Formula  Symmetry  Theory  Remark  Formation energy [eV/atom]  observed
PdSe  P6$_3$mc  SevenNet-l3i5 (machine-learned potential)  doubtful: it relaxed to a cell whose proportions differ from the given one's by over 8%  -0.26  -
Zn$_2$InAl$_3$O$_8$  Cm  SCAN  doubtful: it includes the strain energy of another functional's geometry  -2.58  -
Ta$_2$ScLaS$_8$  Cm, no. 8  MACE-MPA-0 (machine-learned potential)  -  -1.22  -
Rb$_3$Y$_2$P$_3$  R-3m  revPBE  -  -0.57  -
Cr$_2$Tl  I4/mmm  SevenNet-l3i5 (machine-learned potential)  -  0.53  -
TiSiC2  P3m1  AM05  doubtful: it includes the strain energy of another functional's geometry  -0.09  -
orthorhombic NaBF$_4$  -  PBEsol  -  -2.97  formation enthalpy -1844.7 kJ/mol, or -3.1865 eV/atom (298 K)
Sc3AlN  Pm-3m  MACE-MPA-0 (machine-learned potential)  -  -1.10  -